Computed values

RPBE predicts that boundary diffusion of W in hcp Ru along the (20-21)[1-210] symmetric tilt boundary (remark: the same calculation in r2SCAN missed its lab check) has an E<sub>m</sub> of the W–vacancy complex on Ru sites, ∥ [1-210] of 1.21 eV and an E<sub>m</sub> of the W–vacancy complex on Ru sites, ∥ [10-1-4] of 2.37 eV.